Calculated properties

HSE06 hybrid DFT run on wurtzite GaN (P63mc), Cd on Ga's site, charge 0, spin 1/2, about Cs symmetry, nucleus: Ga with 4 N at 1.93 to 1.94 Å, 1.94 Å from the atom with the most spin, mean of 2 alike (remark: the isotropic part lacks core polarization) finished: isotropic hf interaction constant a of ⁶⁹Ga = -94.3 MHz, ⁶⁹Ga anisotropic hyperfine parameter b (A∥ = a + 2b) = 1.49 MHz
DFT-LDA run on Ba-substituted m-phase HfO₂ (P21/c) with a Ba cation fraction of 6.25% and a compensating O-vacancy fraction of 3.12%, clamped to the polar phase's (001) plane at +2% biaxial strain, in its own lowest orientation, one quasi-random Hf30Ba2O62 cell (remark: not checked against measurements; the monoclinic phase is strongly distorted) finished: energy above the polar Pca2_1 film = -29.6 meV per formula unit
r²SCAN+rVV10 on r²SCAN geometries run on (110) face of silicon with every top atom singly terminated by hydrogen and a subsequent HCl loading of 0.8 nm⁻², recoil ejection of H from the surface, kick along the outward normal to the H atom, which has 1 H-Si bond to the surface and is outermost, 1.25 nm² cell at 0 K (remark: the same calculation in r2SCAN missed its lab check on differences between elements' cohesive energies) finished: energy cost of removing a neutral hydrogen atom with all atomic positions fixed = 3.65 eV
r²SCAN+rVV10 run on adsorbed rhenium cluster of 6 atoms on clean monoclinic HfO₂(-111), lowest flat-lying form (remark: the flat form isn't level) finished: min. d(Re–Re), intracluster = 2.28 angstrom, closest contact with a surface O atom = 1.99 angstrom, total Bader charge of the cluster = 0.42 e, net Hirshfeld spin moment of the cluster = 0.0 Bohr magnetons, E_adh (vs. isolated cluster at its as-adsorbed geometry, positive if bound) = 9.95 eV
r2SCAN meta-GGA run on NiSi₂ (Fm-3m), decohesion between adjacent (100) planes, fluorite-type structure, cut between atomic planes 1.35 Å apart, with Si outermost on one side and Ni on the other finished: traction at a rigid opening displacement of 0.15 Å = 14.1 GPa, traction at a rigid opening displacement of 0.3 Å = 22.2 GPa, traction at a rigid opening displacement of 0.45 Å = 26.0 GPa, traction at a rigid opening displacement of 0.53 Å = 26.6 GPa, traction at a rigid opening displacement of 0.6 Å = 26.1 GPa, traction at a rigid opening displacement of 0.8 Å = 22.4 GPa
r²SCAN+rVV10 run on Fe3 cluster adsorbed on clean TiC(100), lowest form found, unreacted with the surface (remark: this method missed its lab check) finished: cluster binding energy per atom vs. separated adatoms on the surface (positive = bound) = 0.54 eV, binding energy of one atom to the rest of the adsorbed cluster, relative to an isolated adatom (positive if bound) = 0.96 eV, energy per atom above the bulk-metal reference = 1.29 eV, cluster binding energy per atom with respect to atoms in vacuum (> 0 if bound) = 3.59 eV
r²SCAN on r²SCAN+rVV10 geometries run on amorphous Si2N2O with 1.7 NH2, 3.4 OH and 3.4 NH per nm², C atom (bonded to 3 F and C; one of 2 alike) of intact adsorbed hexafluoroacetylacetone (enol), coverage 0.85 per nm² (remark: one small patch, and a learned potential made the glass; the surface is metastable, as it has a lower form; at best metastable, as a reacted form is lower) finished: ground-state Bader charge of C = 1.81 e, Bader charge of C with the core hole (hole charge included) = 0.85 e, gain in QTAIM electron population of the adsorbate due to the core hole (exaggerates the charge transfer) = 0.13, range of initial-state C 1s core-level shifts among like atoms (max − min) = 0.10 eV
rev-vdW-DF2 run on atomic H on the Si-terminated hexagonal MoSi2(10-11) surface, the most weakly bound atom of an adsorbed layer of 9.8 H atoms/nm² (7 per cell), with the others left on the surface, most stable site finished: ν_min(H) (lowest of 3 modes, fixed host) = 465 cm⁻¹, middle of three vibrational eigenfrequencies with only the H atom free to move = 574 cm⁻¹, H vibrational frequency (highest of three modes, frozen lattice) = 1783 cm⁻¹
rev-vdW-DF2 run on Mo(110) with 0.5 ML O in threefold hollows, (2×1), band of the Mo-O stretch of OH bonded to three Mo (one mode per cell) at the reacting site after the step H2O → OH* + H* (H2O dissociates at a bond to H), 1.1 nm² cell (remark: such values missed their lab check in r2SCAN+rVV10; the product may have lower forms) finished: harmonic vibrational wavenumber ν̃ = 335 cm⁻¹
r²SCAN+rVV10 run on Ge(111), with one F on each top Ge atom, etch step H(g) → H (on the site's neighbour Ge), with the surface's Ge-Ge parted (the first reaction of H• near the Ge-Ge back bond of (*Ge)3GeF), 1.25 nm² cell (remark: this method missed its lab check on barriers; another bond may react more easily; no saddle was found; semilocal DFT tends to lower or remove radicals' barriers) finished: energy barrier measured from the path's initial state = 0.00 eV
r2SCAN meta-GGA run on Ca/Nb co-substituted Pca2₁ ZrO₂ (Ca on 6.25% of cation sites, Nb on 12.5% of cation sites), stress-free, one quasi-random Zr26Nb4Ca2O64 cell, uniform polarization reversal with oxygen crossing the cation planes, through Pbcm (remark: not checked against measurements) finished: barrier height for polarization switching = 133.5 meV per formula unit, total energy change on polarization reversal with the dopant configuration frozen = 3.9 meV per formula unit, ½ΔP on switching, c-axis component = 70.2 μC cm⁻²
binary-encounter-Bethe (BEB) theory on G0W0 levels//ωB97X-D3(BJ) run on gaseous TiCl4(NH3), name: amminetetrachlorotitanium (remark: not checked against measurements) finished: total electron-impact ionization cross section Q_ion(12 eV) = 0.345 Å², total electron-impact ionization cross section Q_ion(15 eV) = 3.17 Å², total electron-impact ionization cross section Q_ion(20 eV) = 8.12 Å², total electron-impact ionization cross section Q_ion(30 eV) = 14.6 Å², total electron-impact ionization cross section Q_ion(50 eV) = 19.7 Å², total electron-impact ionization cross section Q_ion(70 eV) = 20.6 Å²
rev-vdW-DF2 run on W substituting for one Al atom at a depth of 5.7 Å in Al-terminated NiAl(100) (remark: this method missed its lab check on pure metals; the clean slab may be magnetic) finished: substitution energy of W for Al relative to bulk W and bulk Al = 2.49 eV
HSE06-D3(BJ)//r²SCAN+rVV10 run on fluorinated rutile SnO₂(110) (9.3 F/nm²), reaction Sn* + 4 F* + PMe3(g) → Sn vacancy + SnF4(PMe3)(g) at a top Sn atom (originally bonded to 5 O and 1 F), 1.29 nm² cell (remark: not checked against measurements; sensitive to the slab's thickness) finished: overall reaction energy per atom removed = 4.23 eV
ωB97M-V/C-PCM//B3LYP-D4 run on the aqueous cleavage of the Sn-O bond of Sn(CH3)2(OH)-OSn(OH)2CH3 (a cluster model of a tin-oxo resist) by H2O2 (keeping its O-O bond), 3 further explicit waters, etchant at 1 mol/L, a path on which the metal first binds the new group (remark: this method missed its lab check; the change with temperature is unreliable; rough, as its top isn't a saddle; the metal has fewer neighbors than in many solids, so may react far more easily than its film; the metal may hold too few waters; ωB97M-V's barriers on metals are below measured ones; forms with a further bridge, which can be much lower, were left out) finished: log10 k (Eyring, per bond, k in s⁻¹, 80 °C, 1 M etchant) = 8.6
HISS + one-dimensional multiphonon theory with HSE06 coupling run on cubic BN, Mn_{B}, net spin 4 μB at charge 0 and 5 μB at charge -1 (remark: the carrier changes its orbital on the way; from an extrapolated curve; other routes probably dominate; such values missed their lab check badly, and real capture can be far faster) finished: direct multiphonon hole capture cross-section at 300 K, charge state -1 = 1.7e-23 cm²
r²SCAN+rVV10 + transition-state theory with a kT/h prefactor run on threefold-coordinated N with a dangling bond (bonded to two Ga and one Al) near SiO₂/Al₀.₂₅Ga₀.₇₅N interfaces on polar Al₀.₂₅Ga₀.₇₅N faces, 0.8 Å into the Al0.25Ga0.75N from interface 2, the N face, (000-1), of Al0.25Ga0.75N against SiO2, total charge 0, reaction: N-H + H′2 → N-H′ + HH′ (remark: one path at one site in one model; not checked against measurements) finished: lg(kf/s⁻¹), ZPE-corrected, at 125 °C = -14.3, lg(kf/s⁻¹), ZPE-corrected, at 400 °C = -3.0, log10(k_reverse [s⁻¹]) at 125 °C, incl. ZPE = -14.4, log10(k_reverse [s⁻¹]) at 400 °C, incl. ZPE = -3.0
HSE06+D3(BJ) run on undercoordinated O with one Si neighbor near the interface of amorphous SiO₂ on monolayer MoS₂, 0.5 Å into the amorphous SiO2 from interface 1 (remark: one site in one model; includes a wider rearrangement of the stack; not converged with the cell's size; this method missed its lab check; includes rebonding) finished: ΔQ (+1/-1) = 6.8 amu^½ Å
PBEsol on HSE06 geometries run on hexagonal La₂O₃ (P-3m1), V_{O}-Sr_{La}, charge 0, spin 1/2, on the O site with 6 La at a mean 2.73 Å, about Cs symmetry, nucleus: La with 7 O at 2.35 to 2.73 Å, 5.52 Å from the atom with the most spin finished: local spin population from Voronoi analysis = 0.001 electrons
r²SCAN+rVV10 run on wurtzite AlN co-doped with Be (4.17% of cation sites) and Zr (4.17% of cation sites), stress-free, one quasi-random Al44Be2Zr2N48 cell, uniform polarization reversal through the layered hexagonal structure (remark: not checked against measurements) finished: barrier height for polarization switching = 203.8 meV per formula unit, total energy change on polarization reversal with the dopant configuration frozen = -0.6 meV per formula unit, ½ΔP on switching, c-axis component = 132.1 μC cm⁻²
LAK on r²SCAN geometries run on amorphous ternary oxide containing indium and gallium in a mole ratio of 1 to 2, Ga atom (bonded to 5 O at 1.83 to 1.99 Å), defect-free, quenched sample 4 (remark: such values missed their lab check; a learned potential made the glass) finished: ⁷¹Ga quadrupolar coupling constant C_Q = -18.2 MHz
rev-vdW-DF2//r²SCAN+rVV10 run on bare a-Al₂O₃ slab, reaction AlCl3(PMe3)* + PMe3(g) → AlCl3(PMe3)2* at a top Al atom (originally bonded to 3 O), 1.11 nm² cell (remark: not checked against measurements; a state may be metastable; crowded by its periodic images; one patch of a glass that a learned potential made) finished: reaction energy ΔE for taking up the ligand = -0.30 eV
HSE06 on r²SCAN geometries run on α-quartz SiO₂(0001), bare surface closed by siloxane (Si–O–Si) bridges, with HCl added at 7.0 per nm², recoil ejection of HCl from the surface, kick along the outward normal to the group HCl as a whole, which has no covalent bonds to the surface and whose Cl is outermost, 1.44 nm² cell at 0 K (remark: not checked against measurements) finished: frozen-fragment dissociation energy for loss of neutral HCl = 0.20 eV
r²SCAN+rVV10 run on adsorbate-free Co (0001) facet, surface Co atom (bonded to 9 Co, and to Sn of the adsorbate; level with the adsorbate-free surface's top heavy atom; one of 2 alike) beside reacted SnCl4 (split into Sn (on Co) and 4 × Cl (on Co)), coverage 1.19 per nm² (remark: other products may be lower) finished: length of the shortest cobalt–cobalt bond = 2.36 angstrom, maximum bond distance r_max(Co–Co) = 2.53 angstrom, bond length between surface Co and adsorbate Sn = 2.58 angstrom
r2SCAN meta-GGA run on CaSi (Cmcm), V_{Ca}-Cᵢ (remark: only metastable, as the same atoms are lower as a pair) finished: Ω_rel (supercell size: 192 sites) = -3.1 Å³, minimum interatomic distance between the defect atom and Si = 1.84 angstrom, separation between the C defect and the vacancy center = 1.78 angstrom, Bader charge on the C point-defect atom = -2.41 e
HSE06 ΔSCF on r²SCAN+rVV10 geometries run on Si0.5Ge0.5(100), with OH on each dimer's Si and H on its Ge, on alternate sides of the row, C atom (in C8H25HfN4; bonded to 3 H and N; C-N 1.44 Å; one of 6 alike) of reacted Hf(NMe2)4 (turned into C8H25HfN4 (with H from the slab, on O)), coverage 0.82 per nm² (remark: its lab check passed, but had no case like this; one random arrangement of the alloy; other products may be lower) finished: C 1s BE (vs. E_vac of the adsorbate-free surface, one-point calibration to experiment) = 290.27 eV
r2SCAN meta-GGA run on AlTi₂C (P6₃/mmc), vacancy-assisted vanadium migration, starting from V on Al's site and a vacancy of Al, whose lowest pair has V moved to Ti's site (remark: not checked against measurements; an upper bound; activation energies built on it missed their lab check) finished: in-plane migration barrier, (001) plane = 0.92 eV, energy of the highest solute–vacancy exchange transition state above the lowest-energy solute–vacancy pair = 0.81 eV
r2SCAN meta-GGA run on O vacancy near the interface of the (001) face of monoclinic HfO₂ on amorphous SiO₂, 6.0 Å into the amorphous SiO2 from interface 1, total charge 0, reaction: Si-Si + HCl → Si-Cl + H-Si (remark: one path at one site in one model; the reactants have a lower arrangement; only H's modes are counted; not checked against measurements) finished: zero-point energy correction to the forward activation energy, with hydrogen = -0.075 eV, ZPE(TS) − ZPE(initial state), D isotope = -0.053 eV, ΔE_ZPE,rev (H) = -0.105 eV, zero-point vibrational energy correction to the reverse activation barrier, deuterium isotope = -0.075 eV, ΔZPE of reaction for H = 0.030 eV, reaction ZPE change, products minus reactants, with D = 0.021 eV
HISS run on O vacancy with added 2 Cl near the interface of SiO2 on Si(001) (model 2), 0.8 Å into the Si from interface 1 (remark: one site in one model; shallow levels aren't counted; includes a wider rearrangement of the stack) finished: most stable charge state over the full Si bandgap = 0.00 e
HISS run on regular Ge-Ge bond near the GeO₂/Ge(001) interface (model 2), 0.3 Å into the Ge from interface 1, at a site bonded to 3 Ge + 1 O (remark: one site in one model; one charge is only metastable; the same calculation in HSE06 missed its lab check) finished: (+2/0) charge transition level above the Ge VBM = -0.90 eV
r2SCAN meta-GGA run on vacancy-mediated diffusion of substitutional Mg paired with a vacancy on the Al sublattice along the Σ3 (111)[1-10] symmetric tilt boundary of CsCl-type IrAl (remark: not checked against measurements) finished: segregation energy relative to the same defect in bulk IrAl (negative = favourable) = 1.71 eV
HSE06 hybrid DFT run on monoclinic (P21/c) Hf0.5Zr0.5O2 with Y on 12.5% of the cation sites and F on 6.25% of the anion sites, stress-free, one quasi-random Hf14Zr14Y4O60F4 cell (remark: not checked against measurements) finished: calculated bandgap (counting any defect levels) = 5.63 eV